crystal  space group  functional  result
Ca3CdF4Cl4  Pm, No. 6  SevenNet-0+D3(BJ) (machine-learned potential)  Voigt–Reuss–Hill shear modulus 12.33 GPa; E_VRH 32.24 GPa; maximum zone-centre vibrational frequency of the computational cell 340.4 cm^-1; ΔE_mix vs. R-3m CdFCl and R-3m CaFCl -9.100 meV/atom; Poisson's ratio (Hill) 0.308
HfZrRe4  F-43m  PET-OMat-S (machine-learned potential)  Voigt–Reuss–Hill shear modulus 36.24 GPa; E_VRH 103.5 GPa; c11 268.4 GPa; c12 228.1 GPa; c44 53.60 GPa; Poisson's ratio (Hill) 0.429
Ga7P2N4Sb  R3m, No. 160  MACE-MPA-0 (machine-learned potential)  Voigt–Reuss–Hill shear modulus 19.40 GPa; E_VRH 51.19 GPa; c11 100.9 GPa; c12 32.04 GPa; c13 17.25 GPa; c33 91.58 GPa
Ga2Al2PSb3  Pmm2, No. 25  PET-MAD-S 1.6 (machine-learned potential)  Voigt–Reuss–Hill shear modulus 32.31 GPa; E_VRH 81.05 GPa; Poisson's ratio (Hill) 0.254; hardness (Vickers, empirical estimate) 4.879 GPa; polycrystalline longitudinal sound velocity 4.630 km/s; shear sound speed (polycrystalline) 2.657 km/s